Simulation summary

DFT-r2SCAN predicts that a freestanding 0.67-nm-thick (110)-oriented thin film of W (tungsten) (space group #229) (3 atomic layers, with 7 O atoms/nm² adsorbed in an ordered layer on the top face) (remark: this method missed its lab check on elements' work functions) has a WF (avg. of top and bottom faces) of 5.07 eV.
RPBE//r²SCAN+rVV10 gives initially unpassivated ruthenium (0001) surface with chlorine adsorbed to an areal density of 7.9 atoms/nm² (0.76 nm² cell) (remark: r2SCAN+rVV10 missed its lab check on level shifts) a work function Φ of 5.19 eV and a work-function difference, modified minus unmodified surface of 0.39 eV.
rev-vdW-DF2 gives an adlayer of Cp on Si/Ti-terminated C54-TiSi2(131) (axes a < b < c) (1.11 nm² cell) (remark: a forced packing, past saturation) a Φ at 4.5 adsorbates per nm² of 4.00 eV, an average net Bader charge on each adsorbate at 4.5 nm^-2 of -0.60 e, a Φ at 5.4 adsorbates per nm² of 3.74 eV and an average net Bader charge on each adsorbate at 5.4 nm^-2 of -0.68 e.
DFT-r2SCAN gives a freestanding 0.22-nm-thick (0001)-oriented thin film of NbSi2 (niobium disilicide) (space group #180) (1 atomic layer) (remark: this method missed its lab check on elements' work functions; magnetic here, unlike the bulk, perhaps spuriously) a work function of 4.03 eV.
r²SCAN+rVV10 predicts that a full inhibitor layer of aniline (bound by aniline → aniline*) on bare Ir(111) (1.59 nm² cell, 1.3 molecules per nm²) (remark: one more molecule would fit) has a work function Φ of 3.57 eV.
r²SCAN+rVV10 gives one Li atom on free-standing graphene with a six-atom hole (one ring) whose 6 rim atoms each carry one F (where it lands, in a periodic sheet of 72 atoms) a work function on the side with the atom of 3.62 eV.
r²SCAN+rVV10 predicts that pseudomorphic Ru on Ni(111) (2 monolayers) has a work function Φ of 5.29 eV, a minimum first-layer–substrate Ni distance of 2.58 Å, a first-layer Bader charge per atom of 0.01 e, a size of the outermost atomic layer's Hirshfeld spin moment, per atom of 0.00 μB and a first moment of the top layer's d-projected DOS relative to EF of -2.06 eV.
rev-vdW-DF2 gives CN-covered Cu(111) (0.9 nm² cell) (remark: the surface itself rearranges) a Φ at 7.8 adsorbates per nm² of 7.53 eV and an average net Bader charge on each adsorbate at 7.8 nm^-2 of -0.53 e.
rev-vdW-DF2 predicts that an adlayer of atomic N on Al/Ir-terminated IrAl(110) (1.02 nm² cell) (remark: the surface itself rearranges; lies above a mixture of thinner and denser layers in rev-vdW-DF2) has a Φ at 7.8 adsorbates per nm² of 4.91 eV, an average net Bader charge on each adsorbate at 7.8 nm^-2 of -1.67 e, a Φ at 9.8 adsorbates per nm² of 4.64 eV and an average net Bader charge on each adsorbate at 9.8 nm^-2 of -1.68 e.
rev-vdW-DF2 gives OH/RuSi(110), CsCl-type, Ru/Si-terminated surface (0.97 nm² cell) a Φ at 8.2 adsorbates per nm² of 4.76 eV, an average net Bader charge on each adsorbate at 8.2 nm^-2 of -0.78 e, a Φ at 10.3 adsorbates per nm² of 5.05 eV and an average net Bader charge on each adsorbate at 10.3 nm^-2 of -0.74 e.
r²SCAN+rVV10 predicts that a pseudomorphic Ir film on the bare TiC(100) surface (1 monolayer) has a work function Φ of 4.02 eV, a minimum first-layer–substrate C distance of 1.90 Å, a first-layer Bader charge per atom of -0.32 e, a size of the outermost atomic layer's Hirshfeld spin moment, per atom of 0.00 μB and a first moment of the top layer's d-projected DOS relative to EF of -1.61 eV.
PBEsol on rescaled r²SCAN geometries predicts that a freestanding 0.71-nm-thick (110)-oriented thin film of CuAl2 (copper dialuminide) (space group #140) (7 atomic layers, both faces Al-terminated and cut 0.77 Å above the next Cu layer) (remark: this method missed its lab check on elements' work functions) has a work function of 4.52 eV.
rev-vdW-DF2 predicts that Al(CH3)/Al3Sc(111), Al/Sc-terminated surface (1.16 nm² cell) has a Φ at 8.6 adsorbates per nm² of 4.25 eV, an average net Bader charge on each adsorbate at 8.6 nm^-2 of -0.14 e, a Φ at 10.3 adsorbates per nm² of 4.35 eV and an average net Bader charge on each adsorbate at 10.3 nm^-2 of -0.15 e.
PBEsol on rescaled r²SCAN geometries predicts that a freestanding 0.8-nm-thick (0001)-oriented thin film of MoP (molybdenum phosphide) (space group #187) (5 atomic layers, both faces Mo-terminated) (remark: this method missed its lab check on elements' work functions) has a work function of 4.20 eV.
r²SCAN+rVV10 gives one potassium atom on an unsupported 1T-phase TiS2 monolayer with one sulfur vacancy on the upper side (where it lands from above, in a periodic sheet of 47 atoms) a work function on the side with the atom of 4.25 eV.
rev-vdW-DF2 gives CH-covered Co(0001) (0.85 nm² cell) a Φ at 1.2 adsorbates per nm² of 5.04 eV, an average net Bader charge on each adsorbate at 1.2 nm^-2 of -0.51 e, a Φ at 4.7 adsorbates per nm² of 4.61 eV, an average net Bader charge on each adsorbate at 4.7 nm^-2 of -0.48 e, a Φ at 7.1 adsorbates per nm² of 4.38 eV and an average net Bader charge on each adsorbate at 7.1 nm^-2 of -0.47 e.
r²SCAN+rVV10 predicts that an Ir(111) substrate with a pseudomorphic Fe coating (2 monolayers) has a work function Φ of 4.57 eV, a minimum first-layer–substrate Ir distance of 2.60 Å, a first-layer Bader charge per atom of 0.34 e, a size of the outermost atomic layer's Hirshfeld spin moment, per atom of 3.06 μB and a first moment of the top layer's d-projected DOS relative to EF of -1.42 eV.
r²SCAN+rVV10 predicts that an Mo(100) substrate with a pseudomorphic Zr coating (3 monolayers) (remark: the slab's magnetism may be an artefact) has a work function Φ of 4.10 eV, a minimum first-layer–substrate Mo distance of 2.89 Å, a size of the outermost atomic layer's Hirshfeld spin moment, per atom of 0.57 μB and a first moment of the top layer's d-projected DOS relative to EF of 1.50 eV.
RPBE on rescaled r²SCAN geometries predicts that an unsupported Ø 0.83 nm nanowire with [110] axial orientation, made of Ta (tantalum) (space group #229) (14 atoms per repeat) (remark: this method missed its lab check on elements' work functions) has a work function of 3.34 eV.
rev-vdW-DF2 predicts that CH3CH(CH3)O* on Al-terminated γ-TiAl(110) (1.37 nm² cell) (remark: the surface itself rearranges; may be far too high, as forms that rebuild the surface were set aside) has a Φ at 7.3 adsorbates per nm² of 2.94 eV and an average net Bader charge on each adsorbate at 7.3 nm^-2 of -0.93 e.
r²SCAN+rVV10 gives Co grown pseudomorphically on clean θ-TaN(0001) with Ta termination (1 monolayer) (remark: the slab's magnetism may be an artefact) a work function Φ of 3.83 eV, a minimum first-layer–substrate Ta distance of 2.58 Å, a first-layer Bader charge per atom of -0.36 e, a size of the outermost atomic layer's Hirshfeld spin moment, per atom of 1.73 μB and a first moment of the top layer's d-projected DOS relative to EF of -1.54 eV.
r²SCAN+rVV10 gives an Nb(110) substrate with a pseudomorphic Ni coating (1 monolayer) a work function Φ of 4.20 eV, a minimum first-layer–substrate Nb distance of 2.46 Å, a first-layer Bader charge per atom of -0.43 e, a size of the outermost atomic layer's Hirshfeld spin moment, per atom of 0.00 μB and a first moment of the top layer's d-projected DOS relative to EF of -1.24 eV.
rev-vdW-DF2 predicts that N(CH3)2/CoSi(100), Co/Si-terminated surface (1.17 nm² cell) has a Φ at 0.9 adsorbates per nm² of 4.28 eV, an average net Bader charge on each adsorbate at 0.9 nm^-2 of -0.64 e, a Φ at 1.7 adsorbates per nm² of 3.91 eV, an average net Bader charge on each adsorbate at 1.7 nm^-2 of -0.66 e, a Φ at 2.6 adsorbates per nm² of 3.65 eV and an average net Bader charge on each adsorbate at 2.6 nm^-2 of -0.65 e.
rev-vdW-DF2 predicts that atomic Br adlayer on Mo(321) (1.11 nm² cell) has a Φ at 5.4 adsorbates per nm² of 4.61 eV, an average net Bader charge on each adsorbate at 5.4 nm^-2 of -0.50 e, a Φ at 6.3 adsorbates per nm² of 4.72 eV, an average net Bader charge on each adsorbate at 6.3 nm^-2 of -0.49 e, a Φ at 7.2 adsorbates per nm² of 4.80 eV and an average net Bader charge on each adsorbate at 7.2 nm^-2 of -0.48 e.